At the r2SCAN+rVV10 level, ZrSnTe4 in P3m1 shows a density of states within about 0.2 eV of the Fermi energy of 0.258 states/eV per atom.
At the TM level, D022 VNi3 (+1.5% (001) biaxial strain, out-of-plane dimension fixed) shows a density of states within about 0.2 eV of the Fermi energy of 0.660 states/eV per atom, a ⟨vF⟩ of 2.696 10⁵ m/s, an energy relative to the unstrained structure of 8.055 meV per atom and an average in-plane stress (tensile positive) of 7.816 GPa.
At the r2SCAN+SOC level, FeB-type hafnium monosilicide in Pnma shows a density of states within about 0.2 eV of the Fermi energy of 0.186 states/eV per atom and a ΔE relative to Cmcm of -4.08 meV per atom.
At the WC level, TaRuIrAl in Pmmm shows a density of states within about 0.2 eV of the Fermi energy of 0.482 states/eV per atom and a ⟨vF⟩ of 4.866 10⁵ m/s.
According to LDA, tetragonal Rh3CuNi4 in P4/mmm has a density of states within about 0.2 eV of the Fermi energy of 1.831 states/eV per atom and a largest local magnetic moment (spin contribution) of 0.000 μ_B.
According to LAK, tetragonal TiNbAl2 in P4/mmm has a density of states within about 0.2 eV of the Fermi energy of 0.527 states/eV per atom and a ⟨vF⟩ of 5.309 10⁵ m/s.
At the r2SCAN level, tetragonal HfAu2 in I4/mmm shows a density of states within about 0.2 eV of the Fermi energy of 0.488 states/eV per atom and a ⟨vF⟩ of 3.249 10⁵ m/s.
At the WC level, trigonal Al2TaC3 in P-3m1 ((10-10) plane strained biaxially by +1%) shows a density of states within about 0.2 eV of the Fermi energy of 0.299 states/eV per atom.